compound	symmetry	case	method	lowest optical phonon at the zone centre (negative if imaginary) [cm⁻¹]
Sc3Hf2AlRh6	Immm	under biaxial strain of -3.6% in the (010) plane, other dimensions fixed	r²SCAN	100.3
RbKAuP	P21/m	-	GGA-PBEsol	41.83